At the HISS level, interstitial H near the interface of amorphous HfO2 on monolayer WS2 (0.4 Å into the monolayer WS2 from interface 2, bonded to 1 O at charge +1, bonded to 1 Hf at charge -1) (remark: one site in one model; a metastable level in HSE06; the same calculation in HSE06 missed its lab check) shows a transition level above valence band of monolayer WS2 (0/-1) of 1.52 eV.